We ran r2SCAN+rVV10 on the reaction B2H6(g) → BH3* + BH3(g) (dissociative adsorption) at the two atoms of one dimer (bare Ge and bare Ge) on otherwise H-terminated 1 ML Ge on Si(001)-(2×1) (A = 2.36 nm² per surface cell) and found that its formed B-Ge bond length in the final state (FS) is 2.12 Å.